First-principles data

tungsten carbide in P-6m2, Mn incorporated on the C sublattice, element-rich limits at μ_i = μ_i(pure element) or where a vacancy formation energy reaches zero, other compounds neglected; PBEsol on r2SCAN geometries (remark: not checked against measurements); E_sol(Mn), W-rich, μ_Mn = E_bulk(Mn): 4.78 eV; E_sol(Mn), C-rich, μ_Mn = E_bulk(Mn): 5.27 eV
RuAl in Pm-3m, Fe on Ru's site, rich limits set by the pure elements or spontaneous vacancies, ignoring other compounds; r2SCAN (remark: not checked against measurements); E_sol(Fe), Ru-rich, μ_Fe = E_bulk(Fe): 0.43 eV; E_sol(Fe), Al-rich, μ_Fe = E_bulk(Fe): -0.99 eV